We ran r2SCAN+U on Ba3FeSbO7 (I4mm) (at 600 K) and found that its frequency at 50% cumulative lattice thermal conductivity for 100 nm grains is 71 1/cm and its frequency at 90% cumulative lattice thermal conductivity for 100 nm grains is 311 1/cm.
We ran r²SCAN on CsZn4As3 (P4/mmm) (at 300 K) and found that its upper cut-off frequency enclosing 50% of the integrated spectral thermal conductivity κ(ω) is 43 1/cm and its upper cut-off frequency enclosing 90% of the integrated spectral thermal conductivity κ(ω) is 97 1/cm.
When monoclinic BF5Fe (C2/c) is calculated with r2SCAN+U, the average volume per atom is 13.1 Å^3/atom.
When CaHPO4·2H2O (Cc) is calculated with r2SCAN and r2SCAN+rVV10, the static dielectric constant κ is 6.1.
We ran HSE06 with spin–orbit coupling on hole transport in cubic Ba2HfS6Zr (Fm-3m) and found that its Seebeck coefficient at 300 K and a carrier concentration of 1e+18 cm⁻³ is 611 uV/K, its Seebeck coefficient at 300 K and a carrier concentration of 1e+19 cm⁻³ is 415 uV/K, its Seebeck coefficient at 300 K and a carrier concentration of 1e+20 cm⁻³ is 230 uV/K and its Seebeck coefficient at 300 K and a carrier concentration of 1e+21 cm⁻³ is 82 uV/K.
When monoclinic CoIrLa2O6 (P21/c) is calculated with r2SCAN+U, the averaged La self-IFC is 156 N/m, the averaged Co self-IFC is 168 N/m, the averaged Ir self-IFC is 581 N/m and the averaged O self-IFC is 156 N/m.
When electrons in Al5O6(BO3) (Cmc21) is calculated with HSE06 with spin–orbit coupling, the Seebeck coefficient at 900 K and a carrier concentration of 1e+18 cm⁻³ is -545 uV/K, the Seebeck coefficient at 900 K and a carrier concentration of 1e+19 cm⁻³ is -348 uV/K and the Seebeck coefficient at 900 K and a carrier concentration of 1e+20 cm⁻³ is -164 uV/K.
We ran HSE06 with spin–orbit coupling on Cu2GeS3 (Imm2) and found that its electrical conductivity per relaxation time σ/τ of the undoped material at 600 K is 0.017 ×10¹⁸ per Ω m s and its electrical conductivity per relaxation time σ/τ of the undoped material at 900 K is 0.25 ×10¹⁸ per Ω m s.
When monoclinic O4SbSc (P21/c) (T/K = 300) is calculated with r²SCAN, the lattice thermal conductivity is 22 W m-1 K-1, the isotopically pure lattice thermal conductivity is 22 W m-1 K-1, the κ_lat (grain size 100 nm) is 12 W m-1 K-1, the lattice heat diffusivity is 8.5 mm²/s, the isochoric volumetric heat capacity is 2.57 MJ/(m³ K) and the mode-heat-capacity-weighted average anharmonic linewidth as a percentage of frequency is 1.1.
When trigonal MgO6PtTe (P-31c) is calculated with HSE, the electronic contribution to the dielectric constant is 4.28, the RI is 2.07, the refractive index anisotropy (Δn) is 0.398, the reflectivity below the band gap is 0.121 and the electronic polarizability is 12.7 Å³ per formula unit.
When conduction electrons in cubic CLuRh3 (Pm-3m) is calculated with r2SCAN with spin–orbit coupling (remark: The undoped crystal's own electrons and holes change the coefficient by 10 μV/K or more up to 10²¹ per cm³ at 300 K, up to 10²¹ at 600 K and up to 10²¹ at 900 K, and the second set's often at heavier doping and lower temperature too. Those values, of which some even have their sign reversed, hang on the overlap, and on giving electrons and holes the same relaxation time. r2SCAN can close a real gap. HSE06 gives these bands no gap), the peak thermoelectric power factor per relaxation time at 300 K is 1.9 ×10¹⁰ W/(m K² s), the peak thermoelectric power factor per relaxation time at 600 K is 6.2 ×10¹⁰ W/(m K² s) and the peak thermoelectric power factor per relaxation time at 900 K is 8.0 ×10¹⁰ W/(m K² s).
We ran r²SCAN on tetragonal AgAlGeS4 (I-4) and found that its refractive index n_⊥ for polarisation normal to c is 2.296 and its index of refraction for c-polarized light is 2.300.
When tetragonal P2Ru2Y (I4/mmm) is calculated with r²SCAN (remark: without LO-TO splitting), the highest optical phonon frequency at Γ is 415 1/cm.
We ran r²SCAN on orthorhombic DyO8RbS2 (Pnna) (T/K = 600) and found that its median group velocity v_g of the heat carriers in the most thermally resistive direction is 1.3 km/s and its median lifetime of the phonons responsible for heat conduction along the hardest heat-flow direction is 4.6 ps.
When 2H-AgInO2 (P63/mmc) is calculated with r2SCAN with spin–orbit coupling (remark: The undoped crystal's own electrons and holes change the coefficient by 10 μV/K or more up to 10¹⁸ per cm³ at 600 K and up to 10¹⁹ at 900 K, and the second set's often at heavier doping and lower temperature too. Those values, of which some even have their sign reversed, hang on the gap, and on giving electrons and holes the same relaxation time. r2SCAN usually makes a gap too narrow. HSE06 gives these bands a gap of 1.64 eV), the Seebeck tensor component S_aa at 600 K without doping is -310 uV/K, the Seebeck tensor component S_aa at 900 K without doping is -179 uV/K, the intrinsic S_cc(600 K) is -468 uV/K and the intrinsic S_cc(900 K) is -316 uV/K.
When electrons in TlBa2(OH)7 (C2/c) is calculated with r2SCAN with spin–orbit coupling, the Seebeck coefficient at 900 K and a carrier concentration of 1e+18 cm⁻³ is -557 uV/K, the Seebeck coefficient at 900 K and a carrier concentration of 1e+19 cm⁻³ is -360 uV/K and the Seebeck coefficient at 900 K and a carrier concentration of 1e+20 cm⁻³ is -175 uV/K.